Computed values

Crystal	Space group	Case	Method	Remark	Result
ZrSi6C3Ge4	Cm, monoclinic	-	SevenNet-0 (machine-learned potential)	doubtful: it relaxed to a cell whose proportions differ from the given one's by over 8%	bulk modulus K 110 GPa
Al5Cu2Ag	Cm, monoclinic	-	HSE06	-	mean atomic volume 15.1 Å³/atom
GeSiC	P-3m1	-3.6% biaxial strain in the (0001) plane	rev-vdW-DF2	-	mean atomic volume 14.0 Å³/atom
PdNiV6	Pm-3, cubic	-	HSE03	-	density of states N(E) averaged over approximately E_F ± 0.2 eV 1.009 states/eV per atom
CrRaS2	P4/nmm, tetragonal	+4.5% biaxial strain parallel to (001)	PBEsol	-	mean atomic volume 25.9 Å³/atom
Ga3InNAs3	P3m1, trigonal	-	HSE06	-	density of states N(E) averaged over approximately E_F ± 0.2 eV 0.074 states/eV per atom
Ir3Si	I4/mcm, tetragonal	+3% biaxial strain parallel to (001)	MS1	-	density of states N(E) averaged over approximately E_F ± 0.2 eV 0.673 states/eV per atom; strain energy 36.96 meV per atom; average in-plane normal stress (+ tensile, − compressive) 13.53 GPa
SnCd4SiO8	P3m1, trigonal	-	SevenNet-l3i5+D3(BJ) (machine-learned potential)	-	bulk modulus K 93 GPa
Cd2MnO3	P-3m1	-	HSE06	-	net spin moment 0.83 Bohr magnetons per atom
In4GaAlAs6	Cm	+0.8% biaxial strain in the (001) plane	r2SCAN	-	longest center-to-vertex distance in the In coordination polyhedron 2.645 angstrom; strain component in the direction normal to (001) -0.484 %
Bi4As2S3	P-3m1, trigonal	-	r²SCAN+D3(BJ)	-	computed energy gap 0.80 eV
C22H12N2O2S	P-1, triclinic	under an applied pressure of 1 GPa	rVV10	-	computed min. direct gap 0.813 eV
SnSi4O9	C2, monoclinic	under an applied pressure of 3 GPa	G0W0+BSE	-	electron–hole binding energy of the lowest direct excitonic state 0.735 eV; lowest bright exciton energy 4.700 eV; real part of the complex refractive index at 589 nm with excitonic effects 1.905
TaCaBa2O6	C2/m, monoclinic	+1% biaxial strain parallel to (001)	r2SCAN	-	mean atomic volume 15.6 Å³/atom
Ti2Sn	P63/mmc	-1.5% uniaxial strain along [11-20]	PET-MAD-S 1.6 (machine-learned potential)	-	strain energy 2.160 meV per atom; σ (uniaxial, tension positive) -2.476 GPa
Pt3Co7Fe2	Cm, monoclinic	at the lattice parameters of Fe2Co7Ni3	HSE12s	-	density of states N(E) averaged over approximately E_F ± 0.4 eV 0.285 states/eV per atom; spin polarization around the Fermi energy -30.98 %; highest spin moment of any atom 3.407 Bohr magnetons